{"compound": "Rb3IrO4", "space_group": "I4/mmm, #139", "system": "platinum on the iridium site, 1 of 4 replaced", "method": "PBEsol", "remark": "doubtful: the cells may be in different spin or electronic states, so their differences needn't come from the stated change", "total magnetization of the cell [Bohr magnetons]": 3}
{"compound": "Ba2Ag2SeTeF2", "space_group": "P4mm, #99", "system": "bismuth on the selenium site, 1 of 4 replaced", "method": "r2SCAN", "remark": "doubtful", "total magnetization of the cell [Bohr magnetons]": 0.333, "largest atomic spin magnetic moment [Bohr magnetons]": 0.080}